Computed values

NbMoB4 [P6/mmm]; DFT (r2SCAN); plasmonic quality −ε1/ε2 at 633 nm: 0.94; reflectance at 633 nm: 74 %; transmittance of daylight through a film 10 nm thick: 19 %